{"compound": "CrRu2Y2", "space_group": "Immm, No. 71", "method": "PBEsol", "lowest optical phonon at the zone centre (negative if imaginary) [cm⁻¹]": 96.84}